* KLiNb$_{2}$O$_{6}$ in R32, at 4 gigapascals: DFT-PBEsol CBM effective mass 0.49 m_e
* GaAl$_{2}$BN$_{4}$ in Pmm2: PBE+D3(BJ) CBM effective mass 0.33 m_e
* GaAl$_{3}$O$_{6}$ in R3, uniaxial [11$\bar{2}$0] strain of +2%: DFT-PBEsol CBM effective mass 0.37 m_e
* Ge2ZrTiO6 in Amm2: mBJ CBM effective mass 2.04 m_e
* Al$_{4}$P$_{3}$As in P$\bar{4}$m2, +0.75% biaxial strain parallel to (001): DFT-PBE (remark: doubtful) CBM effective mass 0.31 m_e
* Sc$_{2}$InAlN$_{4}$ in P3m1: DFT-PBE CBM effective mass 0.25 m_e
* LuAl3O6 in R3: WC CBM effective mass 0.39 m_e
* BaAl$_{2}$TiO$_{6}$ in P4/mmm: DFT-PBE CBM effective mass 0.98 m_e
* AlGa3O6 in Cm, +1% biaxial strain in the (010) plane: PBE+D3(BJ) CBM effective mass 0.27 m_e
* H$_{2}$TaNbO$_{6}$ in R$\bar{3}$: r²SCAN+rVV10 CBM effective mass 0.56 m_e
* Cu$_{2}$InAlO$_{4}$ in Imm2, -3% biaxial strain parallel to (100): DFT-PBEsol CBM effective mass 0.61 m_e
* Pb$_{3}$HfTi$_{2}$O$_{9}$ in Cmmm: optB88-vdW (remark: doubtful) CBM effective mass 0.73 m_e
* Mo2Se3Te in P3m1, -0.5% biaxial strain in the (0001) plane: DFT (LDA) CBM effective mass 0.50 m_e
* In2Ga3AlN6 in Cm: revTPSS CBM effective mass 0.11 m_e
* W$_{3}$MoO$_{12}$ in I4mm, uniaxial [001] strain of +0.8%: DFT-PBEsol (remark: doubtful) CBM effective mass 0.23 m_e
* KNbO3 in Pm-3m, on the lattice of RbNbO3: DFT (r2SCAN) (remark: doubtful) CBM effective mass 0.43 m_e
* TiS$_{3}$ in P2$_{1}$/m, +0.75% biaxial strain parallel to (001): PBE+D3(BJ) (remark: doubtful: the gap is so narrow that the bands may be inverted) CBM effective mass 0.85 m_e
* ScGa2AlO6 in R3, +3.6% shear strain between [11-20] and [1-100]: revPBE CBM effective mass 0.37 m_e
* WMo$_{3}$S$_{7}$Se in P3m1: DFT-PBEsol CBM effective mass 0.66 m_e
* AuAl$_{5}$S$_{8}$ in F$\bar{4}$3m: PBE+D4 CBM effective mass 0.23 m_e
* Al$_{8}$Se$_{5}$S$_{3}$ in Pm, +2.4% biaxial strain parallel to (001): GLLB-SC (remark: doubtful) CBM effective mass 0.49 m_e
* LiBiZr2O6 in Pmm2: DFT-PBEsol CBM effective mass 1.14 m_e
* SrCaO$_{2}$ in P$\bar{6}$m2, uniaxial [1$\bar{1}$00] strain of -1%: DFT-PBEsol (remark: doubtful) CBM effective mass 0.73 m_e
* InGa$_{5}$Al$_{2}$P$_{8}$ in Cm: DFT-PBE CBM effective mass 0.15 m_e
* Hf$_{3}$ZrSe$_{8}$ in C2/m, +2% biaxial strain parallel to (100): r²SCAN+D3(BJ) (remark: doubtful) CBM effective mass 0.57 m_e
* NaLiI$_{2}$O$_{6}$ in Pc: PBE+rVV10L CBM effective mass 0.83 m_e
* Li$_{2}$NbVF$_{6}$ in R3, +2.25% shear, axes [0001] and [11$\bar{2}$0]: DFT (r2SCAN) (remark: doubtful) CBM effective mass 2.99 m_e
* Cd2Zn3S4Se in R3m, -2.4% biaxial strain in the (0001) plane: DFT-PBEsol CBM effective mass 0.12 m_e
* GeSi7 in R3m: GFN1-xTB (tight binding) CBM effective mass 0.31 m_e
* thortveitite-type In$_{2}$Ge$_{2}$O$_{7}$ in C2/m, +1.8% shear, axes [100] and [010]: DFT-PBEsol CBM effective mass 0.24 m_e
* HgZn$_{5}$S$_{4}$Se$_{2}$ in Cm, +1.5% biaxial strain parallel to (001): DFT-PBE CBM effective mass 0.11 m_e
* Zn$_{2}$InAl$_{3}$O$_{8}$ in Cm, -4.5% biaxial strain parallel to (010): DFT-PBE CBM effective mass 0.30 m_e